r2SCAN run on tetragonal Li2BaP2 (lithium barium phosphide) (space group I4/mmm) finished: calculated band gap = 0.5 eV
PBEsol run on MgSiO3 (space group C2/m) finished: calculated smallest direct gap = 4.833 eV; vs experimental value: MgSiO3 (enstatite, Pbca): band gap 8.8 eV (300 K, normal-incidence specular reflectance)
PBEsol run on orthorhombic GeS2 (space group Fdd2), uniaxial strain ε = +0.8% along [010] finished: energy relative to the unstrained cell = 0.260 meV/atom, uniaxial stress, positive in tension = 0.385 GPa
rVV10 run on WSn3S3Se5 (space group P3m1) finished: volume = 24 Å³/atom
EAM (force field) run on tetragonal AgCu8 intermetallic (space group I4/mmm), +0.8% (001) biaxial strain finished: lowest optical phonon at the zone centre (negative if imaginary) = 58.12 cm⁻¹
r2SCAN run on trigonal TiNb2SiC4 (space group P3m1), uniaxial strain ε = +1.6% along [11-20] finished: lowest optical phonon at the zone centre (negative if imaginary) = 90.16 cm⁻¹
PET-MAD-S 1.6 (machine-learned potential) run on IrAuIn2 (space group Fm-3m) finished: energy of formation = -0.1 eV/atom
TM run on tetragonal Cd2OTe (space group I-42d) finished: density of states within about 0.2 eV of the Fermi level = 0.139 states/eV per atom
HSE06 run on tetragonal TiTa3 intermetallic (space group P4/nmm), lattice parameters set to TiV3 values finished: density of states within about 0.2 eV of the Fermi level = 0.995 states/eV per atom
HSE06 run on tetragonal WRh5Al4 intermetallic (space group P4/mmm) finished: density of states within about 0.2 eV of the Fermi level = 0.191 states/eV per atom
rVV10 run on trigonal Ge3S2Se4 (space group P-3m1) finished: elastic constant C33 = 33.57 GPa, elastic constant C44 = 8.10 GPa, Poisson's ratio (Hill average) = 0.317
r2SCAN run on CaZn2Ga4 (space group I4/mmm) finished: density = 5.804 g/cm³, mean distance to the nearest neighbour = 2.642 Å, lattice constant a = 7.362 Å, lattice constant c = 4.748 Å, mean distance from the Zn site to its 10 nearest neighbours = 2.813 Å